DFT results

Compound & Method & Shortest bond from adsorbate Nb to surface Si [Å] & Shortest bond from adsorbate Nb to surface Nb [Å] & Longest Nb-C bond length within the adsorbate [Å] & Longest C-C bond length within the adsorbate [Å] \\
\hline
NbCp adsorbed on Si-terminated NbSi2(10-12) & rev-vdW-DF2 & 2.57 & 3.19 & 2.44 & 1.43 \\